Crystal	Case	Theory	Remark	Result
hydroxylated monoclinic HfO2(-111), with 2.3 terminal OH and 2.3 bridging OH per nm²	C atom (bonded to N and 3 C; one of 2 alike) of intact adsorbed SiH2(NHtBu)2, coverage 0.76 per nm²	HSE06 ΔSCF on r²SCAN+rVV10 geometries	its lab check passed, but had no case like this	EB(C 1s) (adsorbate-free surface E_vac = 0, calibrated to one experimental line) 290.81 eV
bare TiN(100)	C atom (in C4H12NSi; bonded to 3 H and Si; one of 2 alike) of the adsorbed product of the step SiMe2(NMe2)2 → SiMe2(NMe2)* + NMe2*, coverage 0.86 per nm²	RPBE ΔSCF on r²SCAN+rVV10 geometries	its lab check passed, but had no case like this; the product may have lower forms; the hole is probably overscreened in this small cell	C 1s core-electron binding energy (CEBE) from EF on a scale anchored to one measured line 284.72 eV
(OH + H)/Si(100)-(2×1) (one pair per dimer, all OH on one side of the row)	C atom (in C2H4O; bonded to H, O and C, and to Si of the surface) of reacted MeCHO (inserted into a surface Si-Si bond), adsorbate coverage of 0.85 per nm²	PBEsol ΔSCF on r²SCAN+rVV10 geometries	other products may be lower	EB(C 1s) (adsorbate-free surface E_vac = 0, calibrated to one experimental line) 290.23 eV
gaseous trimethylphosphine (PMe3)	C atom (bonded to 3 H and P; one of 3 alike), isolated molecule	PBEsol ΔSCF on r²SCAN+rVV10 geometries	-	vacuum-referenced C 1s core-level binding energy calibrated against one experimental peak 290.33 eV; C 1s binding energy shift relative to C bonded to 4 H in gas-phase CH4 -0.51 eV
gaseous cyclohexene	C atom (bonded to H and 2 C; one of 2 alike), molecule in isolation	r²SCAN ΔSCF on r²SCAN+rVV10 geometries	-	vacuum-referenced C 1s core-level binding energy calibrated against one experimental peak 289.99 eV; C 1s binding energy shift relative to C bonded to 4 H in gas-phase CH4 -0.85 eV; C 1s binding-energy shift excluding final-state relaxation, relative to C coordinated to 4 H in gaseous CH4 0.33 eV; screening term in ΔEB(C 1s) relative to C bound to 4 H in CH4(g) -1.18 eV
gaseous trifluoroacetylacetone (enol) (Htfac)	C atom (bonded to 3 F and C), molecule in isolation	HSE06 ΔSCF on r²SCAN+rVV10 geometries	-	vacuum-referenced C 1s core-level binding energy calibrated against one experimental peak 298.50 eV; C 1s binding energy shift relative to C bonded to 4 H in gas-phase CH4 7.66 eV
(2×2)-O/Ru(0001) (0.25 ML, hcp hollow)	C atom (bonded to H, 2 C and Ru; C-C 1.42 to 1.51 Å, C-Ru 2.21 Å; one of 3 alike) of intact adsorbed (benzene)(1,3-cyclohexadiene)ruthenium, adsorbate coverage of 0.99 per nm²	r²SCAN ΔSCF on r²SCAN+rVV10 geometries	its lab check passed, but had no case like this; the hole is probably overscreened in this small cell	C 1s core-electron binding energy (CEBE) from EF on a scale anchored to one measured line 283.93 eV
clean Co(0001) surface	C atom (in C6H15NSi; bonded to H, N and 2 C; one of 2 alike) of reacted SiH3(NiPr2) (split into C6H15NSi (on Co) and 2 × H (on Co)), adsorbate coverage of 1.19 per nm²	RPBE ΔSCF on r²SCAN+rVV10 geometries	its lab check passed, but had no case like this; other products may be lower; the hole is probably overscreened in this small cell	C 1s core-electron binding energy (CEBE) from EF on a scale anchored to one measured line 286.01 eV